compound	symmetry	case	method	direction-averaged surface stress (tensile positive) [N/m]
La₆SiSe₃S₂	C2/m, monoclinic	(100) surface, La₂SeS-terminated, with La₂SiSe beneath	r²SCAN+rVV10	1.2